Simulation summary

BEEF-vdW predicts that Na3AuO in Pm-3m has a CBM effective mass of 0.26 m0.
DFT-PBEsol predicts that Mg₂PbS₂Se in Cmc2₁, no. 36 has a CBM effective mass of 0.44 m0.